Computed values

## clean AlSb(110), reaction Ga(CH3)3(g) → Ga(CH3)2* + CH3* (dissociative adsorption; Ga(CH3)2 goes to the Sb atom and CH3 to the Al atom) at two bonded surface atoms (bare Al and bare Sb), 1.61 nm² cell
r2SCAN+rVV10 results
new Ga-Sb bond length in the product: 2.62 Å
new C-Al bond length in the product: 1.96 Å